compound; space group; theory; refractive index at long wavelengths; electronic permittivity; refractive index at 589 nm; birefringence at long wavelengths; birefringence at 589 nm; Abbe number
SrEuH2I2; P4mm; r2SCAN+rVV10 shifted to the HSE06 gap; 2.00; 4.01; 2.07; 0.019; 0.019; 18